With sX-LDA, we obtain for a neutral vacant sulfur site (Va_S) in a sheet of ordered PtS0.5Te1.5 (36-atom cell) a theoretical gap between the highest occupied and lowest unoccupied levels of 0.015 eV.
With PBEsol, we obtain for zinc on a lattice site (Zn_Fe) in hcp Fe (1 in 36) (remark: doubtful: the run may have ended in a false, metastable or unconverged electronic or spin state) a near-EF spin polarization of 1.56 %, a net magnetic moment of the simulation cell (spin only) of 3.072 μB and a largest on-site spin moment of 1.052 μB.